Computed values

TiW6 intermetallic (space group R-3m) | HISS | electronic density of states near the Fermi level (within about 0.4 eV) 0.388 states/eV per atom
barium manganese tantalum oxide Ba4MnTaO8 (space group Cmmm), V_Ba[0] (site 1 of 2), simulation box of 28 atoms | r²SCAN | mean radial displacement of the defect's first coordination shell (positive outward) 0.115 angstrom | displacement d_max of the most displaced host atom 0.215 angstrom
lead tin telluride PbSnTe2 (space group Pmma), Sn_Pb[0], 32-atom supercell, elemental reference states | GGA-PBEsol | formation energy E_f 0.21 eV
yttrium molybdenum nitride YMoN3 (space group Ama2) | r²SCAN | calculated band gap Eg 1.27 eV